DFT results

* rhombohedral Ni$_2$Ti$_2$Zn$_3$ (R$\bar{3}$m), Pt substitutional on Ni (Pt$_{\mathrm{Ni}}$), sublattice concentration 1/8: DFT-HSE06 DOS within ~0.4 eV of E$_F$ 0.354 states/eV per atom
* tetragonal MgPd$_3$Sc$_2$ (P4/mmm): DFT-PBEsol (remark: without LO-TO splitting) highest optical phonon frequency at Γ 297 cm^-1
* TiV5 (Cmmm), (100) surface, 6.5 Å film: PET-OMat-S (machine-learned potential) specific surface energy 2.13 J m⁻²
* tetradymite-type Sb$_2$SeTe$_2$: r2SCAN+rVV10 theoretical gap between the highest occupied and lowest unoccupied levels 0.198 eV